Simulation summary

compound, symmetry, case, method, onset of strong absorption (10 per μm) [eV], reflectance at 589 nm [%], refractive index at 589 nm, extinction coefficient at 589 nm, refractive index at 193 nm, extinction coefficient at 193 nm
Br3IMgNa2, "Immm, orthorhombic", at a pressure of 1.5 GPa, GGA-PBEsol, 4.551, 10.56, 1.963, 0.000, 2.525, 1.049